DFT results

formula  case  method  remark  quadrupole coupling C_Q of ²H [MHz]  field-gradient asymmetry η
amorphous InGaZnO4 of low density (5.53 g/cm³)  H atom (neighbours Ga at 1.63 Å (which has 3 O), In at 1.90 Å (4 O); nearest O at 2.64 and 2.70 Å) at an O vacancy holding one H (charge -1; as H on metal; the missing O was bonded to 1 In and 2 Ga; nearest metals Ga at 1.6 Å, In at 2.1 Å, Ga at 2.5 Å, Zn at 3.4 Å and In at 3.5 Å)  LAK on r2SCAN geometries  such values missed their lab check, which had only other elements; a learned potential made the glass; metals trap two of the electrons, and in HSE06 such forms are almost never as stable as charge +1; includes a lasting rearrangement of the glass  0.092  0.16
amorphous In-Ga-Zn oxide (In:Ga:Zn = 5:1:3)  H atom (of a hydroxyl; nearest O at 1.000 and 1.71 Å; its O has In at 2.14 Å (which has 5 O), In at 2.20 Å (6 O), In at 2.60 Å (5 O)) at an O vacancy holding two H (charge +2; as one H on metal and a hydroxyl; the missing O was bonded to 3 In and 1 Zn; nearest metals In at 2.1 Å, In at 2.1 Å, In at 2.6 Å, Zn at 2.7 Å and In at 3.6 Å)  LAK on r2SCAN geometries  such values missed their lab check, which had only other elements; a learned potential made the glass; includes a lasting rearrangement of the glass  0.194  0.01
amorphous phase of In-Ga-Zn-O with 4:2:3 cation stoichiometry  H atom (neighbours Zn at 1.70 Å (which has 3 O), Zn at 1.75 Å (3 O), In at 2.39 Å (5 O); nearest O at 2.67 and 2.76 Å) at interstitial H (charge -1; as H on metal; nearest metals Zn at 1.7 Å, Zn at 1.8 Å, In at 2.4 Å, In at 3.2 Å and Ga at 3.2 Å)  LAK on r2SCAN geometries  such values missed their lab check, which had only other elements; a learned potential made the glass; usually not the lowest form at this charge; includes a lasting rearrangement of the glass  0.050  0.67
amorphous In-Ga-Zn oxide (In:Ga:Zn = 5:1:6)  H atom (of a hydroxyl; nearest O at 0.978 and 1.64 Å; its O has Zn at 2.09 Å (which has 5 O), In at 2.13 Å (6 O)) at interstitial H (charge -1; as a hydroxyl; nearest metals In at 2.5 Å, In at 2.6 Å, Zn at 2.6 Å, Zn at 2.7 Å and In at 2.9 Å)  r2SCAN  such values missed their lab check, which had only other elements; a learned potential made the glass; it may ionize in a larger cell; metals trap two of the electrons, and in HSE06 such forms are almost never as stable as charge +1; includes a lasting rearrangement of the glass  0.241  0.10